DFT results

Calculations on water attack on cluster-modeled SiO$_2$ (SiF$_3$-OSi(OH)$_3$) with Si-O bond rupture in aqueous solution (in neat water with 2 additional explicit waters, associative route) with ωB97M-V/SMD//B3LYP-D4 (remark: this method missed its lab check) yield an in vacuo electronic energy contribution to the free energy of activation at 25 °C of -13.8 kJ mol⁻¹, a ΔΔG‡_solv (continuum model, 25 °C) of -15.8 kJ mol⁻¹, a ΔZPVE term in ΔG‡ (25 °C) of 12.1 kJ mol⁻¹, a thermal enthalpy component of the free energy barrier at 25 °C of -6.5 kJ mol⁻¹ and an activation entropy term −TΔS‡ at 25 °C of 58.3 kJ mol⁻¹.
Calculations on the aqueous cleavage of the Si-O bond of Si(OH)2-O in the ring Si(OH)2O(SiH2O)4 (a cluster model of SiO2) by water (helped by NH3) (3 further explicit waters, etchant at 1 mol/L, associative path) with ωB97M-V/SMD//B3LYP-D4 (remark: this method missed its lab check) yield an in vacuo electronic energy contribution to the free energy of activation at 25 °C of 7.2 kJ mol⁻¹, a ΔΔG‡_solv (continuum model, 25 °C) of -29.6 kJ mol⁻¹, a ΔZPVE term in ΔG‡ (25 °C) of 16.0 kJ mol⁻¹, a thermal enthalpy component of the free energy barrier at 25 °C of -4.1 kJ mol⁻¹ and an activation entropy term −TΔS‡ at 25 °C of 66.1 kJ mol⁻¹.
Calculations on aqueous-phase silicon–nitrogen bond hydrolysis assisted by NH$_3$ in silicon nitride modeled as the SiH(OH)$_2$-NHSiH$_3$ cluster (associative pathway, 3 additional explicit waters, etchant concentration 1 mol/L) with ωB97M-V/SMD//B3LYP-D4 (remark: this method missed its lab check; ωB97M-V's Si-N barriers are far below those from measured etch rates) yield an in vacuo electronic energy contribution to the free energy of activation at 25 °C of -47.9 kJ mol⁻¹, a ΔΔG‡_solv (continuum model, 25 °C) of 35.1 kJ mol⁻¹, a ΔZPVE term in ΔG‡ (25 °C) of 10.8 kJ mol⁻¹, a thermal enthalpy component of the free energy barrier at 25 °C of -5.8 kJ mol⁻¹ and an activation entropy term −TΔS‡ at 25 °C of 65.6 kJ mol⁻¹.
Calculations on the aqueous cleavage of the Si-N bond of Si(OH)3-NHSi(OH)3 (a cluster model of silicon nitride) by HF with HCl (3 further explicit waters, etchant at 1 mol/L, its parts already together, associative path) with ωB97M-V/SMD//B3LYP-D4 (remark: this method missed its lab check; ωB97M-V's Si-N barriers are far below those from measured etch rates) yield an in vacuo electronic energy contribution to the free energy of activation at 25 °C of -25.8 kJ mol⁻¹, a ΔΔG‡_solv (continuum model, 25 °C) of 43.1 kJ mol⁻¹, a ΔZPVE term in ΔG‡ (25 °C) of -4.3 kJ mol⁻¹, a thermal enthalpy component of the free energy barrier at 25 °C of -2.0 kJ mol⁻¹ and an activation entropy term −TΔS‡ at 25 °C of 3.8 kJ mol⁻¹.
Calculations on aqueous Ga-N scission with HF as the etching species (Ga(NH$_2$)$_2$(NH$_3$)-NHGa(NH$_2$)$_2$(NH$_3$) cluster for GaN) (3 added explicit waters, c(etchant) = 1 mol/L, via initial addition of the new group to the metal) with ωB97M-V/SMD//B3LYP-D4 (remark: this method missed its lab check; the metal has fewer neighbors than in many solids, so may react far more easily than its film; the metal may hold too few waters; ωB97M-V's barriers on metals are below measured ones; forms with a further bridge, which can be much lower, were left out) yield an in vacuo electronic energy contribution to the free energy of activation at 25 °C of 117.9 kJ mol⁻¹, a ΔΔG‡_solv (continuum model, 25 °C) of -47.3 kJ mol⁻¹, a ΔZPVE term in ΔG‡ (25 °C) of -7.4 kJ mol⁻¹, a thermal enthalpy component of the free energy barrier at 25 °C of 1.8 kJ mol⁻¹ and an activation entropy term −TΔS‡ at 25 °C of -5.8 kJ mol⁻¹.
Calculations on the aqueous cleavage of the Si-Ge bond of SiH-Ge at a corner of a ten-atom cage cut from silicon and capped with H, as on a (111) face, with Si elsewhere (a cluster model of SiGe) by HF (associative pathway, 3 additional explicit waters, etchant concentration 1 mol/L) with ωB97M-V/SMD//B3LYP-D4 (remark: this method missed its lab check; rough, as its top isn't a saddle; ωB97M-V's barriers for Ge and SiGe are far above those from measured etch rates) yield an in vacuo electronic energy contribution to the free energy of activation at 25 °C of 116.6 kJ mol⁻¹, a ΔΔG‡_solv (continuum model, 25 °C) of -56.9 kJ mol⁻¹, a ΔZPVE term in ΔG‡ (25 °C) of 0.9 kJ mol⁻¹, a thermal enthalpy component of the free energy barrier at 25 °C of 1.1 kJ mol⁻¹ and an activation entropy term −TΔS‡ at 25 °C of 50.0 kJ mol⁻¹.
With ωB97M-V/SMD//B3LYP-D4, we obtain for water attack on cluster-modeled GeSe (GeH$_2$(OH)-SeGeH$_3$) with Ge-Se bond rupture in aqueous solution (in neat water with 3 additional explicit waters, direct route without adduct formation) (remark: this method missed its lab check) an in vacuo electronic energy contribution to the free energy of activation at 25 °C of 55.0 kJ mol⁻¹, a ΔΔG‡_solv (continuum model, 25 °C) of -32.2 kJ mol⁻¹, a ΔZPVE term in ΔG‡ (25 °C) of 5.2 kJ mol⁻¹, a thermal enthalpy component of the free energy barrier at 25 °C of -2.4 kJ mol⁻¹ and an activation entropy term −TΔS‡ at 25 °C of 48.6 kJ mol⁻¹.
Calculations on aqueous Si-Ge scission with OH⁻ as the etching species (Si(GeH$_3$)(OH)$_2$-GeH$_3$ cluster for SiGe) (associative pathway, 6 additional explicit waters, etchant concentration 1 mol/L) with ωB97M-V/SMD//B3LYP-D4 (remark: this method missed its lab check; ωB97M-V's barriers for Ge and SiGe are far above those from measured etch rates) yield an in vacuo electronic energy contribution to the free energy of activation at 25 °C of 91.8 kJ mol⁻¹, a ΔΔG‡_solv (continuum model, 25 °C) of -22.0 kJ mol⁻¹, a ΔZPVE term in ΔG‡ (25 °C) of -14.9 kJ mol⁻¹, a thermal enthalpy component of the free energy barrier at 25 °C of -0.9 kJ mol⁻¹ and an activation entropy term −TΔS‡ at 25 °C of 3.4 kJ mol⁻¹.
Calculations on aqueous Zr-O scission with HF$_2$⁻ as the etching species (Zr(OH)$_3$-OZr(OH)$_3$ cluster for ZrO$_2$) (6 added explicit waters, c(etchant) = 1 mol/L, via initial addition of the new group to the metal) with ωB97M-V/SMD//B3LYP-D4 (remark: this method missed its lab check; the metal has fewer neighbors than in many solids, so may react far more easily than its film; the metal may hold too few waters; ωB97M-V's barriers on metals are below measured ones; forms with a further bridge, which can be much lower, were left out) yield an in vacuo electronic energy contribution to the free energy of activation at 25 °C of 30.6 kJ mol⁻¹, a ΔΔG‡_solv (continuum model, 25 °C) of 27.6 kJ mol⁻¹, a ΔZPVE term in ΔG‡ (25 °C) of -1.1 kJ mol⁻¹, a thermal enthalpy component of the free energy barrier at 25 °C of -3.0 kJ mol⁻¹ and an activation entropy term −TΔS‡ at 25 °C of 6.2 kJ mol⁻¹.
Calculations on the aqueous cleavage of the Si-N bond of Si(OH)3-NHSiH3 (a cluster model of silicon nitride) by HF (1 further explicit water, etchant at 1 mol/L, associative path) with ωB97M-V/SMD//B3LYP-D4 (remark: this method missed its lab check; ωB97M-V's Si-N barriers are far below those from measured etch rates) yield an in vacuo electronic energy contribution to the free energy of activation at 25 °C of 1.6 kJ mol⁻¹, a ΔΔG‡_solv (continuum model, 25 °C) of -1.9 kJ mol⁻¹, a ΔZPVE term in ΔG‡ (25 °C) of 15.9 kJ mol⁻¹, a thermal enthalpy component of the free energy barrier at 25 °C of -3.1 kJ mol⁻¹ and an activation entropy term −TΔS‡ at 25 °C of 49.2 kJ mol⁻¹.
With ωB97M-V/SMD//B3LYP-D4, we obtain for water attack on cluster-modeled InSb (In(OH)$_2$(H$_2$O)-SbH$_2$) with In-Sb bond rupture in aqueous solution (3 extra explicit H2O, pure water, hydrolysis reaction) (remark: this method missed its lab check; B3LYP-D4 and ωB97M-V disagree, so the saddle may be misplaced; the metal has fewer neighbors than in many solids, so may react far more easily than its film; the metal may hold too few waters; ωB97M-V's barriers on metals are below measured ones) an in vacuo electronic energy contribution to the free energy of activation at 25 °C of 155.4 kJ mol⁻¹, a ΔΔG‡_solv (continuum model, 25 °C) of -15.7 kJ mol⁻¹, a thermal enthalpy component of the free energy barrier at 25 °C of 1.9 kJ mol⁻¹ and an activation entropy term −TΔS‡ at 25 °C of -3.5 kJ mol⁻¹.